orthorhombic Ni3(AsO4)2 by r2SCAN+U => elastic constant C11 239 GPa, elastic constant C12 92.1 GPa, elastic constant C13 106 GPa, elastic constant C22 275 GPa, elastic constant C23 101 GPa, elastic constant C33 249 GPa
triclinic AuSeO3 in P-1 by r2SCAN+rVV10 => elastic constant C24 -5.4 GPa, elastic constant C25 -0.2 GPa, elastic constant C26 0.7 GPa, elastic constant C34 0.2 GPa, elastic constant C35 0.6 GPa, elastic constant C36 -4.2 GPa
tetragonal ZrIr4Zn2Ge in P4/mmm by r²SCAN => EFG Vzz (Zr) -1.76 ×10²¹ V/m², Zr quadrupolar asymmetry parameter ηQ 0.00, Zr quadrupolar coupling constant CQ (absolute value) 7.50 MHz, highest zero-field quadrupole resonance frequency of the Zr nuclei 2.25 MHz, EFG Vzz (Ge) -0.58 ×10²¹ V/m², Ge quadrupolar asymmetry parameter ηQ 0.00
Ca3Ni2Zn2As4 in P-3m1 by r²SCAN => calculated bandgap energy 0.00 eV
neodymium gallium garnet (Nd3Ga5O12) by r²SCAN => effective mass of electrons 0.35 m0
hexagonal Nb3SiS6 in P6322 by r²SCAN => EFG Vzz (Si) 0.32 ×10²¹ V/m², Si quadrupolar asymmetry parameter ηQ 0.00, EFG Vzz (S) 6.10 ×10²¹ V/m², S quadrupolar asymmetry parameter ηQ 0.01, S quadrupolar coupling constant CQ (absolute value) 10.2 MHz, highest zero-field quadrupole resonance frequency of the S nuclei 5.12 MHz
orthorhombic FrY2F7 in Cmmm by r²SCAN => E_above_hull 0.0 meV/atom, ρ_calc 4.93 g/cc, DFT+SOC formation energy -4.176 eV atom⁻¹
tetragonal FrKPo4 in P4/mmm by r2SCAN+rVV10 => CIE L* 87, CIE a* 0.00, b* coordinate in CIELAB colour space 0.00, CIE 1976 a,b chroma 0.00
UO2I in Cmcm by r2SCAN+rVV10 => net spin moment 0.00 μ_B/atom
monoclinic ordered Sr0.5Ca0.5Bi2 in Pm by r2SCAN+rVV10 => Ca quadrupolar coupling constant CQ (absolute value) 0.143 MHz, highest zero-field quadrupole resonance frequency of the Ca nuclei 0.031 MHz
tetragonal Hf2VAuC in P4/mmm by r²SCAN => DOS at the Fermi level (SOC included) 0.35 per eV per atom
Sr2Ag3Zn4In in P-4m2 by r²SCAN => reflectance dip wavelength 740 nm, reflectivity at the bottom of the spectral dip 75 %
orthorhombic Sc6Rh5Au in Cmmm by r²SCAN => DOS at EF 0.51 per eV per atom
triclinic Li2UMo2O10 in P-1 by r²SCAN => EFG Vzz (Li) -0.039 ×10²¹ V/m², Li quadrupolar asymmetry parameter ηQ 0.48, Li quadrupolar coupling constant CQ (absolute value) 0.037 MHz, highest zero-field quadrupole resonance frequency of the Li nuclei 0.019 MHz, EFG Vzz (U) 85.9 ×10²¹ V/m², U quadrupolar asymmetry parameter ηQ 0.08
orthorhombic NbSb in Cmcm, 121Sb Mössbauer effect by r²SCAN => mean IS (vs. InSb) 1.24 mm/s
ScRuAs in P-62m by r²SCAN => DOS at EF 0.31 per eV per atom